Task: estimate the vdW-DF-cx result for orthorhombic GaIn₆Mg₅ (Immm, No. 71).
Answer: density of states N(E) averaged over approximately EF ± 0.4 eV 0.389 states/eV per atom